First-principles data

Compound	Symmetry	Theory	Magnetocrystalline anisotropy K [MJ/m³]	E_MAE [meV per magnetic atom]
BiCrTe2	R-3m	r2SCAN+SOC	-0.41	-0.30